Relaxed structures from a DFT study of the step O-SiMe3* + Sn(NMe2)4 → O-Sn(NMe2)3* + SiMe3(NMe2) (earlier: SiMe3(NMe2) binds at O-H and loses NMe2 as HNMe2) on α-cristobalite SiO2(101) with 4.9 single silanols per nm²

They can include metastable forms, forms that only their symmetry keeps from distorting, and reference structures, such as a clean host or a free molecule. Many lattices were held, and may come from another functional. Learned potentials proposed many of the starting structures, and made any amorphous part.

A slab (6 C, 33 H, 3 N, 64 O, 32 Si and 1 Sn atoms), relaxed in r2SCAN+rVV10 with the first 40 atoms held:
139
Lattice="12.8567 0 0 -2.0524 12.6918 0 0 0 22" pbc="T T F"
H 7.08 2.814 4.75
H 3.353 5.987 4.75
H -0.375 9.16 4.75
H 8.755 12.333 4.75
H 1.73 0.184 5.224
H 10.859 3.357 5.224
H 7.132 6.53 5.224
H 3.405 9.703 5.224
O 5.86 1.102 6.082
Si 6.589 2.542 6.105
O 2.133 4.275 6.082
Si 2.862 5.715 6.105
O 11.262 7.448 6.082
Si -0.866 8.888 6.105
O 7.535 10.621 6.082
Si 8.264 12.061 6.105
O 9.266 0.518 6.524
O 5.539 3.691 6.524
O 1.812 6.864 6.524
O 10.942 10.037 6.524
Si 2.254 0.294 6.593
O 0 2.816 6.648
Si 11.383 3.467 6.593
O 9.129 5.989 6.648
Si 7.656 6.64 6.593
O 5.402 9.162 6.648
Si 3.929 9.813 6.593
O 1.675 12.335 6.648
O 2.383 1.84 7.04
O 11.512 5.013 7.04
O 7.785 8.186 7.04
O 4.058 11.358 7.04
Si 5.232 0.017 7.095
Si 1.505 3.19 7.095
Si 10.634 6.363 7.095
Si 6.907 9.536 7.095
O 7.806 2.577 7.164
O 4.078 5.75 7.164
O 0.351 8.923 7.164
O 9.48 12.096 7.164
Si 9.109 1.72 7.603
O 10.408 2.68 7.614
Si 5.377 4.889 7.604
O 6.68 5.846 7.617
Si 1.652 8.066 7.606
O 2.955 9.021 7.616
Si 10.775 11.238 7.597
O -0.774 12.188 7.618
O 5.244 0.644 8.589
O 1.525 3.85 8.561
O 10.675 7.008 8.573
O 6.922 10.174 8.577
O 8.952 1.151 9.106
O 5.184 4.29 9.093
O 1.475 7.502 9.113
O 10.517 10.661 9.082
Si 4.599 0.387 10.05
O 0.128 2.144 9.985
Si 0.879 3.58 10.006
O 9.209 5.337 9.963
Si 9.999 6.75 10.007
O 5.481 8.515 10.009
Si 6.266 9.934 10.029
O 1.751 11.666 9.991
O 8.976 7.95 10.345
O 3.589 1.594 10.424
O -0.163 4.768 10.352
O 5.259 11.141 10.38
Si 9.429 1.37 10.64
Si 5.671 4.503 10.624
Si 11.051 10.841 10.596
Si 1.938 7.703 10.654
O -0.343 10.178 10.725
O 10.903 0.768 10.91
O 7.151 3.904 10.863
O 3.411 7.101 10.923
O 9.546 2.939 11.015
O 5.786 6.074 10.968
O -1.653 12.397 10.999
Si 12.463 1.108 11.128
O 2.058 3.638 11.103
Si 8.69 4.302 11.105
O 11.15 6.758 11.147
Si 4.97 7.456 11.131
O 2.025 9.261 11.075
O 7.442 9.939 11.141
Si 1.165 10.635 11.1
O 5.76 0.376 11.179
Si 3.346 2.753 11.537
Si -0.382 5.894 11.495
Si 8.755 9.071 11.495
Si 5.069 12.259 11.545
O 8.363 0.607 11.577
O 4.645 3.724 11.603
O 0.885 6.896 11.591
O 10.03 10.062 11.587
O 1.228 11.36 12.523
O -0.118 1.787 12.587
O 8.898 5.013 12.565
O 5.221 8.074 12.614
H 0.817 1.814 12.853
H 9.803 4.974 12.904
O -0.714 5.173 12.922
H 6.141 8.257 12.854
O 8.436 8.334 12.916
O 2.899 2.16 12.969
H -0.375 4.277 13.041
H 8.678 7.401 12.979
O 4.988 11.62 13.019
H 4.367 10.897 13.285
H 3.407 1.502 13.531
H -0.872 9.975 13.481
H 2.088 8.568 13.632
H 6.034 0.657 14.267
H 3.614 8.022 14.322
Sn 1.64 11.349 14.432
C 2.768 8.696 14.479
N 3.261 10.08 14.536
C -0.93 9.809 14.557
H 5.377 2.217 14.793
H -0.646 8.763 14.761
H 10.876 9.933 14.848
N 4.006 0.633 14.865
C 5.375 1.137 14.991
N -0.106 10.773 15.274
H 2.242 8.394 15.398
H 5.042 9.601 15.522
H 3.071 2.287 15.746
C 4.174 10.255 15.668
H 4.538 11.282 15.708
H 2.118 0.793 15.796
C 3.126 1.202 15.89
H 5.786 0.982 15.999
H 3.721 9.994 16.637
C -0.114 10.545 16.708
H 3.493 1.016 16.91
H 0.229 9.536 16.993
H -1.134 10.663 17.097
H 0.518 11.275 17.224

A slab (6 C, 33 H, 3 N, 64 O, 32 Si and 1 Sn atoms), relaxed in rev-vdW-DF2 with the first 40 atoms held:
139
Lattice="12.8567 0 0 -2.0524 12.6918 0 0 0 22" pbc="T T F"
H 7.08 2.814 4.75
H 3.353 5.987 4.75
H -0.375 9.16 4.75
H 8.755 12.333 4.75
H 1.73 0.184 5.224
H 10.859 3.357 5.224
H 7.132 6.53 5.224
H 3.405 9.703 5.224
O 5.86 1.102 6.082
Si 6.589 2.542 6.105
O 2.133 4.275 6.082
Si 2.862 5.715 6.105
O 11.262 7.448 6.082
Si -0.866 8.888 6.105
O 7.535 10.621 6.082
Si 8.264 12.061 6.105
O 9.266 0.518 6.524
O 5.539 3.691 6.524
O 1.812 6.864 6.524
O 10.942 10.037 6.524
Si 2.254 0.294 6.593
O 0 2.816 6.648
Si 11.383 3.467 6.593
O 9.129 5.989 6.648
Si 7.656 6.64 6.593
O 5.402 9.162 6.648
Si 3.929 9.813 6.593
O 1.675 12.335 6.648
O 2.383 1.84 7.04
O 11.512 5.013 7.04
O 7.785 8.186 7.04
O 4.058 11.358 7.04
Si 5.232 0.017 7.095
Si 1.505 3.19 7.095
Si 10.634 6.363 7.095
Si 6.907 9.536 7.095
O 7.806 2.577 7.164
O 4.078 5.75 7.164
O 0.351 8.923 7.164
O 9.48 12.096 7.164
Si 9.111 1.716 7.625
O 10.418 2.681 7.647
Si 5.378 4.884 7.626
O 6.689 5.847 7.649
Si 1.653 8.061 7.628
O 2.964 9.021 7.648
Si 10.776 11.234 7.619
O -0.764 12.188 7.65
O 5.245 0.651 8.602
O 1.529 3.864 8.569
O 10.681 7.019 8.583
O 6.921 10.185 8.589
O 8.94 1.136 9.136
O 5.171 4.267 9.121
O 1.461 7.488 9.146
O 10.502 10.647 9.112
O 0.135 2.127 10
Si 0.871 3.586 10.02
O 9.206 5.324 9.977
Si 9.989 6.756 10.022
O 5.477 8.503 10.03
Si 6.253 9.941 10.048
O 1.754 11.648 10.016
Si 4.589 0.391 10.072
O 8.942 7.956 10.348
O 3.553 1.597 10.436
O -0.202 4.768 10.357
O 5.223 11.146 10.398
Si 11.058 10.818 10.634
Si 9.44 1.351 10.678
Si 5.682 4.476 10.659
Si 1.945 7.678 10.696
O -0.334 10.123 10.752
O 10.916 0.716 10.94
O 7.164 3.844 10.891
O 5.835 6.057 11.002
O 3.421 7.046 10.954
O 9.597 2.93 11.06
O 2.049 3.677 11.133
Si 8.705 4.286 11.141
O 2.062 9.242 11.139
Si 1.173 10.616 11.145
O -1.61 12.38 11.051
O 5.744 0.405 11.225
Si 12.48 1.093 11.169
O 11.136 6.786 11.185
Si 4.985 7.434 11.169
O 7.431 9.972 11.178
Si -0.405 5.884 11.531
Si 8.733 9.066 11.528
O 8.366 0.603 11.636
Si 3.324 2.754 11.573
O 10.033 10.044 11.648
Si 5.053 12.259 11.591
O 4.651 3.709 11.664
O 0.885 6.875 11.653
O -0.109 1.796 12.633
O 8.901 5.016 12.61
O 1.212 11.365 12.572
O 5.234 8.052 12.666
H 0.842 1.831 12.896
H 9.82 4.976 12.95
H 6.17 8.209 12.91
O 8.382 8.301 12.945
O 2.843 2.151 13.005
O -0.768 5.137 12.954
H 8.638 7.359 12.997
H -0.439 4.223 13.055
O 4.969 11.612 13.073
H 4.343 10.88 13.351
H -0.937 10.01 13.549
H 3.364 1.498 13.591
H 2.082 8.548 13.694
H 6.013 0.682 14.287
H 3.628 8.003 14.377
C 2.77 8.674 14.545
Sn 1.618 11.347 14.498
C -0.974 9.819 14.63
N 3.259 10.064 14.612
H -0.676 8.763 14.81
N 3.981 0.66 14.913
H 5.367 2.246 14.864
H 10.828 9.928 14.945
C 5.361 1.153 15.036
N -0.149 10.783 15.356
H 2.247 8.359 15.473
H 5.027 9.582 15.636
C 4.151 10.244 15.766
H 4.521 11.279 15.81
H 2.095 0.81 15.872
H 3.069 2.309 15.853
H 5.786 0.97 16.044
C 3.116 1.211 15.968
H 3.677 9.983 16.735
C -0.127 10.523 16.79
H 3.494 0.993 16.987
H 0.233 9.504 17.053
H -1.152 10.621 17.198
H 0.507 11.257 17.316

A slab (6 C, 33 H, 3 N, 64 O, 32 Si and 1 Sn atoms), relaxed in PBEsol with the first 40 atoms held:
139
Lattice="12.8567 0 0 -2.0524 12.6918 0 0 0 22" pbc="T T F"
H 7.08 2.814 4.75
H 3.353 5.987 4.75
H -0.375 9.16 4.75
H 8.755 12.333 4.75
H 1.73 0.184 5.224
H 10.859 3.357 5.224
H 7.132 6.53 5.224
H 3.405 9.703 5.224
O 5.86 1.102 6.082
Si 6.589 2.542 6.105
O 2.133 4.275 6.082
Si 2.862 5.715 6.105
O 11.262 7.448 6.082
Si -0.866 8.888 6.105
O 7.535 10.621 6.082
Si 8.264 12.061 6.105
O 9.266 0.518 6.524
O 5.539 3.691 6.524
O 1.812 6.864 6.524
O 10.942 10.037 6.524
Si 2.254 0.294 6.593
O 0 2.816 6.648
Si 11.383 3.467 6.593
O 9.129 5.989 6.648
Si 7.656 6.64 6.593
O 5.402 9.162 6.648
Si 3.929 9.813 6.593
O 1.675 12.335 6.648
O 2.383 1.84 7.04
O 11.512 5.013 7.04
O 7.785 8.186 7.04
O 4.058 11.358 7.04
Si 5.232 0.017 7.095
Si 1.505 3.19 7.095
Si 10.634 6.363 7.095
Si 6.907 9.536 7.095
O 7.806 2.577 7.164
O 4.078 5.75 7.164
O 0.351 8.923 7.164
O 9.48 12.096 7.164
Si 9.114 1.72 7.618
O 10.416 2.683 7.634
Si 5.379 4.886 7.619
O 6.685 5.849 7.636
Si 1.655 8.064 7.625
O 2.962 9.023 7.636
Si 10.777 11.237 7.616
O -0.765 12.187 7.639
O 5.23 0.622 8.61
O 1.532 3.864 8.562
O 10.69 7.013 8.579
O 6.901 10.174 8.591
O 8.964 1.167 9.138
O 5.191 4.27 9.114
O 10.505 10.681 9.119
O 1.483 7.517 9.152
O 0.149 2.125 9.986
Si 0.873 3.583 10.007
O 9.167 5.356 9.958
Si 9.987 6.761 10.009
Si 4.595 0.394 10.091
O 5.43 8.548 10.058
Si 6.246 9.958 10.06
O 1.745 11.664 10.093
O -0.204 4.758 10.331
O 8.969 7.982 10.318
O 3.574 1.614 10.441
O 5.258 11.187 10.429
Si 11.028 10.849 10.65
Si 9.436 1.411 10.681
Si 5.664 4.507 10.657
Si 1.92 7.697 10.715
O -0.365 10.17 10.78
O 7.145 3.908 10.947
O 10.91 0.803 10.986
O 5.789 6.089 10.966
O 3.398 7.101 11.021
O 9.568 2.987 11.058
O 2.051 3.69 11.11
Si 8.688 4.344 11.147
O -1.662 12.402 11.092
O 5.756 0.423 11.229
Si 12.48 1.14 11.186
O 11.127 6.764 11.172
Si 4.968 7.468 11.192
O 1.997 9.25 11.187
O 7.432 9.962 11.173
Si 1.135 10.634 11.199
Si -0.417 5.861 11.508
Si 8.732 9.059 11.514
O 8.365 0.663 11.632
Si 3.32 2.771 11.564
O 0.863 6.857 11.637
Si 5.071 12.302 11.612
O 4.633 3.739 11.656
O 10.013 10.055 11.654
O -0.06 1.88 12.618
O 8.941 5.096 12.593
O 1.15 11.346 12.644
O 5.293 8.038 12.688
H 0.908 1.931 12.841
O -0.789 5.092 12.913
H 9.88 5.054 12.885
H 8.622 7.306 12.914
H 6.248 8.181 12.876
O 8.37 8.255 12.902
O 2.816 2.178 12.987
H -0.493 4.16 12.97
O 5.001 11.704 13.105
H 4.332 11.04 13.487
H 3.332 1.539 13.62
H 2.321 8.716 13.715
H -1.02 10.141 13.778
H 5.971 0.771 14.242
H 3.885 8.295 14.433
Sn 1.609 11.456 14.537
C 2.969 8.892 14.591
H 5.315 2.364 14.725
N 3.331 10.31 14.683
N 3.944 0.775 14.886
C -0.983 9.971 14.866
C 5.314 1.283 14.964
H -0.716 8.906 15.044
H 10.847 10.127 15.256
H 2.45 8.523 15.501
N -0.079 10.906 15.51
H 2.992 2.423 15.781
H 5.096 9.977 15.764
H 2.096 0.878 15.916
C 3.101 1.334 15.944
C 4.158 10.556 15.863
H 4.436 11.621 15.928
H 5.745 1.166 15.98
H 3.674 10.245 16.813
C 0.023 10.692 16.939
H 3.535 1.184 16.954
H 0.376 9.673 17.217
H -0.974 10.828 17.406
H 0.703 11.429 17.406
